DFT results

formula & space group & system & method & remark & result \\
\hline
MgNi6Ge6 & P6/mmm, No. 191 & structure optimized with r2SCAN & HSE06 + Boltzmann transport with a constant relaxation time & the same calculation in r2SCAN missed its lab check on Hall coefficients for a constant mean free path; so anisotropic that a polycrystal's value can lie far from the mean & weak-field ordinary Hall coefficient at 295 K with the magnetic field along the a axis -0.953 ×10⁻¹⁰ m³/C; ordinary weak-field Hall coefficient at 295 K with the field along the c axis (negative for electron-like carriers) -4.87 ×10⁻¹⁰ m³/C; low-field ordinary Hall constant at 295 K, averaged over field directions (positive if hole-like) -2.26 ×10⁻¹⁰ m³/C \\
r-TiAl2 & - & structure optimized with r2SCAN & PBEsol + Boltzmann transport with a constant mean free path & the same calculation in r2SCAN missed its lab check; so anisotropic that a polycrystal's value can lie far from the mean & weak-field ordinary Hall coefficient at 295 K with the magnetic field along the a axis -1.30 ×10⁻¹⁰ m³/C; ordinary weak-field Hall coefficient at 295 K with the field along the c axis (negative for electron-like carriers) -3.52 ×10⁻¹⁰ m³/C; low-field ordinary Hall constant at 295 K, averaged over field directions (positive if hole-like) -2.04 ×10⁻¹⁰ m³/C \\
BiPdTe & P213 & r2SCAN structure & HSE06 + Boltzmann transport with a constant relaxation time & the same calculation in r2SCAN missed its lab check on Hall coefficients for a constant mean free path; without dispersion, so weakly bound layers or chains may lie too far apart; the mean Hall coefficient's sign depends on the scattering that is assumed & initial slope dρ_H/dB of the ordinary Hall resistivity at 295 K (negative if electron-like) -1.85 ×10⁻¹⁰ m³/C \\
CaAgBi & P63/mmc, No. 194 & structure optimized with r2SCAN & r2SCAN+SOC + Boltzmann transport with a constant relaxation time & the same calculation in r2SCAN missed its lab check on Hall coefficients for a constant mean free path; without dispersion, so weakly bound layers or chains may lie too far apart; its Fermi surface is small, so slight doping could change this greatly; the mean Hall coefficient's sign depends on the scattering that is assumed; so anisotropic that a polycrystal's value can lie far from the mean & weak-field ordinary Hall coefficient at 295 K with the magnetic field along the a axis 14.1 ×10⁻¹⁰ m³/C; ordinary weak-field Hall coefficient at 295 K with the field along the c axis (negative for electron-like carriers) 15.5 ×10⁻¹⁰ m³/C; low-field ordinary Hall constant at 295 K, averaged over field directions (positive if hole-like) 14.6 ×10⁻¹⁰ m³/C \\